Simulation summary

[DFT-r2SCAN] InGaZnO₄ with an amorphous structure, O atom (bonded to 2 In and 2 Ga; 2.96 Å from the defect) at an O vacancy (charge 0; the missing O was bonded to 1 In, 1 Ga and 1 Zn; nearest metals Ga at 1.8 Å, In at 2.1 Å, Zn at 2.4 Å, Ga at 2.8 Å and Ga at 3.2 Å) (remark: such values missed their lab check; a learned potential made the glass; it may ionize in a larger cell): quadrupole coupling C_Q of ¹⁷O = 2.20 MHz, field-gradient asymmetry η = 0.37